- amorphous In-Ga-Zn oxide (In:Ga:Zn = 1:1:4), Zn atom (bonded to 4 O at 1.92 to 2.07 Å), defect-free, quenched sample 2: HSE06 on r²SCAN geometries (remark: such values missed their lab check; a learned potential made the glass) ⁶⁷Zn C_Q 26.5 MHz
- hydrogenated a-C containing 36 atom % H (C₉₆H₅₄ supercell), one HF molecule, at the bottleneck of one cell, ring of 24 C atoms, centered 1.69 Å from the nearest atom of the unperturbed glass, shortest H–C distance 1.76 Å: transition-state theory on r²SCAN+rVV10 (remark: not checked against measurements; the glass is a bond-switching model; may hold only below about 10^2 Pa; uncertain by an order of magnitude or more; a real film may be far more permeable) log10 P at 25 °C for that cell (dilute-gas permeability P in mol/(m·s·Pa)) -18.6
- moly disilicide (space group I4/mmm), freestanding [110]-oriented nanowire, 1.26 nm in diameter,, 42 atoms per unit cell, composition Mo₁₄Si₂₈, T = 300 K, transport along the wire axis: RPBE on rescaled r²SCAN geometries (remark: not checked against measurements; functionals differ widely on its moments; its moments gain little, and may vanish with more k-points) ballistic conductance at -0.2 eV relative to the Fermi level 2.57 G₀, ballistic conductance at -0.1 eV relative to the Fermi level 2.65 G₀, ballistic conductance at +0.1 eV relative to the Fermi level 3.73 G₀, ballistic conductance at +0.2 eV relative to the Fermi level 3.90 G₀
- gas-phase dissociation BCl(OEt)⁻ (in loosely held pieces) → B(OEt) + Cl⁻: ωB97M-V//ωB97X-D3(BJ) (remark: not checked against measurements) ΔE of dissociation at 0 K 0.73 eV
- OH-covered Cu₂O(100) (5.6 bridging OH per nm²), a model for native Cu oxide, (benzene)(1,3-cyclohexadiene)ruthenium adsorbed, simulation cell cross-section 1.43 nm²: r²SCAN+rVV10 supercell dipole moment change due to adsorption, positive when the positive end points to the vacuum 0.35 e Å, zero-point vibrational energy correction to E_ads 0.01 eV, harmonic entropy change of adsorption, ΔS_ads(250 °C, 1 bar) -184 J/(mol K)
- gas-phase dissociation Ni(CNMe)⁺ → Ni⁺ + CNMe, CNMe: methyl isocyanide: ωB97M-V//ωB97X-D3(BJ) (remark: not checked against measurements; unsure, as CCSD(T) disagrees) ΔE of dissociation at 0 K 3.03 eV
- inward diffusion of O at the Al(111) surface, 2.0 O atoms/nm², from its most stable site on the surface to that up to 2.15 Å deep: rev-vdW-DF2 + harmonic transition-state theory decimal logarithm of the rate constant k in reciprocal seconds at 200 °C -4.4, decimal logarithm of the rate constant k in reciprocal seconds at 300 °C -1.3, decimal logarithm of the rate constant k in reciprocal seconds at 400 °C 0.8
- PdBe₁₂ (space group I4/mmm): r2SCAN meta-GGA a-axis length 7.257 Å, c-axis lattice parameter 4.182 Å [expt.: a = 7.271, c = 4.251 Å (ThMn12 type)]
- AsH₃ on clean Mo(110), molecular adsorbate, areal density 0.89 nm⁻²: r²SCAN+rVV10 (remark: at best metastable, as a reacted form is lower in r2SCAN+rVV10) substrate deformation energy E_def,sub 0.05 eV, adsorbate strain energy (distortion/interaction analysis) 0.04 eV, ΔE_int of the deformed adsorbate and slab -1.27 eV, adsorption energy contribution from nonlocal vdW correlation -0.24 eV, change in vibrational zero-point energy (ZPE) due to adsorption 0.05 eV, largest harmonic wavenumber of the adsorbed species 2175 cm^-1
- dissociative electron capture by gaseous AsCl₂(NCO) to give AsCl(NCO) + Cl⁻: ωB97M-V//ωB97X-D3(BJ) (remark: not checked against measurements) thermochemical threshold E_th(0 K) -0.41 eV
- 4H-carborundum, Si vacancy, 4H polytype, charge -2, spin 1, on the quasi-cubic site of Si, about Cs symmetry, nucleus: Si with 4 C at 1.82 to 1.90 Å, 4.89 Å from the atom with the most spin, mean of 2 alike: HSE06 hybrid DFT (remark: not fully relaxed) site spin magnetisation (Voronoi-cell integration) 0.007 electrons, s contribution to the site's PAW-sphere spin magnetisation -0.002 electrons, p-orbital spin population in the atom's PAW sphere -0.005 electrons, d contribution to the site's PAW-sphere spin magnetisation 0.008 electrons
- the gas-phase dissociative electron attachment e⁻ + BF(OH2) → B(OH2) + F⁻: r²SCAN-D4//ωB97X-D3(BJ) (remark: not checked against measurements; the neutral has a lower form) thermochemical threshold E_th(0 K) 4.13 eV
- gas-phase dissociation Hnacnac → CH3NC(CH3)CHCCH3 + NHMe, parent molecule: N,N'-dimethyl-2,4-pentanediimine (enamine): B2GP-PLYP-D3(BJ)//ωB97X-D3(BJ) (remark: not checked against measurements) D_0 4.44 eV
- zinc(II) oxide, Zr atom occupying a Zn lattice site, charge state +2, free-carrier scattering neglected, defect concentration 1 × 10²⁰ cm⁻³: HSE06 (partly with r²SCAN force constants) + T-matrix and Boltzmann transport (remark: the same calculation in r2SCAN missed its lab check on dopants that give free carriers; the change in the bonds probably reaches beyond the atoms calculated; the longest shear waves are probably too slow) average inverse relaxation time for phonon-defect scattering at 0.5 THz (mass term only) 0.0017 ns⁻¹, average inverse relaxation time for phonon-defect scattering at 1 THz (mass term only) 0.028 ns⁻¹
- IGZO (space group R3m), Si atom occupying a Ga lattice site, ordered approximant, net defect charge +1 e, 1×10²⁶ defects/m³, e-ph scattering omitted: PBEsol (partly with r²SCAN force constants) + T-matrix and Boltzmann transport (remark: the same calculation in r2SCAN missed its lab check on dopants that give free carriers; the defect's scattering is probably a little low; the real, disordered material conducts heat much less well) mode-averaged phonon-defect scattering rate at 0.5 THz with only the interatomic force constants (IFCs) perturbed 0.0030 ns⁻¹, mode-averaged phonon-defect scattering rate at 1 THz with only the interatomic force constants (IFCs) perturbed 0.045 ns⁻¹, mode-averaged phonon-defect scattering rate at 1.5 THz with only the interatomic force constants (IFCs) perturbed 0.23 ns⁻¹, mode-averaged phonon-defect scattering rate at 2 THz with only the interatomic force constants (IFCs) perturbed 1.1 ns⁻¹, mode-averaged phonon-defect scattering rate at 3 THz with only the interatomic force constants (IFCs) perturbed 17 ns⁻¹, mode-averaged phonon-defect scattering rate at 4 THz with only the interatomic force constants (IFCs) perturbed 13 ns⁻¹
- dititanium nitride (space group P4₂/mnm), Al atom occupying a N lattice site, chemical potentials bounded by the elemental phases or spontaneous vacancy formation, competing compounds not considered: RPBE on r²SCAN geometries (remark: not checked against measurements) heat of solution of bulk aluminum at the Ti-rich limit 3.24 eV, heat of solution of bulk aluminum at the N-rich limit 6.79 eV
- bixbyite indium sesquioxide, complex of a Si atom occupying an In lattice site and interstitial O, ground-state configuration in each charge state: r2SCAN meta-GGA (remark: the supercell may bias an open shell's anisotropy; not checked against measurements) lowest eigenvalue of the elastic dipole tensor in charge state +2, with the Fermi level at the VBM (positive for lattice expansion) -9.8 eV, middle eigenvalue of the elastic dipole tensor, charge state +2, E_F at the valence band maximum (positive for lattice expansion) -3.6 eV, most positive principal value of the elastic dipole tensor for charge state +2, Fermi level pinned at the VBM (positive for an expansive defect) 3.9 eV
- Al5 cluster on Co(0001), most stable cluster geometry obtained, surface reaction not included: RPBE (remark: the same calculation in r2SCAN+rVV10 missed its lab check; a larger cell may hold a lower, longer shape) island binding energy per atom with respect to well-separated adatoms (> 0 if bound) 0.38 eV, E_(N−1) + E_1 − E_N (adsorbed clusters and isolated adatom) 0.60 eV, E/atom above the bulk metal -0.35 eV, per-atom atomisation energy of the adsorbed cluster into gas-phase atoms, leaving the clean slab 3.51 eV, fragmentation energy into adsorbed clusters of 3 and 2 atoms 0.67 eV
- zinc-blende GeSi (space group F-43m), H on Ge's site: HSE06 hybrid DFT nearest-neighbour H–Si distance, charge state -2 1.50 Å, H displacement from the ideal lattice site, charge state -2 1.14 Å
- SiO₂ on (110)-oriented Si, O atom (bonded to 2 Si at 1.62 to 1.63 Å with an angle of 131°; 5.9 Å into the amorphous SiO2 from the interface) in a stack: HSE06 hybrid DFT (remark: one small model of the interface) net charge on O from ground-state IAO population analysis -0.92 e
- Ru_Ta substitutional defect in amorphous Ta₅₀C₂₅N₂₅, site average: RPBE on r²SCAN geometries (remark: not checked against measurements; a learned potential made the glass; sites were chosen for an easy hop of the host's atom) vacancy binding energy, E_b, with a neighbouring Ta vacancy (positive if attractive) -0.58 eV
- clean NiSi(010) slab (Miller indices referred to the Pnma cell with b shortest), In atom (in CH3In; bonded to C, and to 2 Ni and 2 Si of the surface) of reacted InMe3 (split into CH3In (on Ni and Si) and 2 × CH3 (on Si)), adsorbed at an areal density of 0.89/nm²: r²SCAN+rVV10 (remark: the thin slab distorts; the surface is metastable, as it has a lower form; other products may be lower) r(In-C) 2.16 Å, shortest In–Ni bond length to the surface 2.62 Å, maximum In–Ni bond distance to the substrate 2.77 Å, shortest In–Si bond length to the surface 2.70 Å, maximum In–Si bond distance to the substrate 2.80 Å, height above the topmost non-hydrogen atom of the adsorbate-free surface 1.8 Å
- reaction Ru(tmm)(CO)3* → Ru(CO)3* + tmm* on Ru(0001) precovered with 7.5 H per nm², 1.59 nm² cell, tmm: trimethylenemethane: harmonic transition-state theory on optB88-vdW//rev-vdW-DF2 (remark: the same calculation in rev-vdW-DF2 missed its lab check on clean surfaces' barriers; an adsorbed state may be short-lived; DFT didn't follow the whole path; may be too fast, as any rise to the separated fragments isn't counted) log10 of the forward rate constant in s⁻¹ at 200 °C 7.8, log10 of the forward rate constant in s⁻¹ at 300 °C 8.6, log10 of the forward rate constant in s⁻¹ at 400 °C 9.1
- ordered In₀.₁₂₅Al₀.₈₇₅N (space group Cm), Gd atom occupying an Al lattice site, alloy with ordered site occupancy, 2a crystallographic site with 4 adjacent nitrogen atoms, 1.91 Å away on average, μ_i set to the energy per atom of each pure element: r²SCAN with HSE06 band edges (remark: not converged with the cell's size; the guest's 4f shell is frozen; not checked against measurements) E_form (E_F at midgap) 1.29 eV, thermodynamically stable charge state at E_F = E_VBM + E_g/2 0.00 e